Simulation summary

According to PBEsol at r²SCAN's lattice, the complex formed by a gallium monovacancy and silicon at the gallium position in GaN (charge 0, C1 symmetry, local vibrational mode: the highest of 7, mainly a stretch of N-Si) (remark: the ground state's spin is unsure) has a harmonic vibrational wavenumber of 909 cm^-1.
At the TASK on r²SCAN geometries level, Mn-doped InGaZnO₄ (R3m, 11.1% of Ga sites substituted, 1.4×10²¹ cm⁻³) (crystal with separate Ga and Zn layers, neutral dopants in a periodic supercell, undoped r2SCAN lattice parameters, without SOC) (remark: not checked against measurements) shows a Mn-projected weight of the conduction-band edge of 1.1 % and an E_c(minority spin) − E_c(majority spin) of 0.035 eV.